Computed values

| Crystal | Space group | System | Functional | Result |
|---|---|---|---|---|
| Ga3AlN4 | Pm | (001) surface, ending in GaN over AlN, from the bulk band edges | HSE | valence band maximum below the vacuum level 6.3 eV |
| alpha-quartz GeO2 | P3121 | Al on Ge's site next to interstitial H | PBE0 | binding energy Eb (energy released on pairing) for Al_Ge× + H_i• -> (Al_Ge-H_i)• 0.44 eV; binding energy Eb (energy released on pairing) for Al_Ge′ + H_i• -> (Al_Ge-H_i)× 1.29 eV |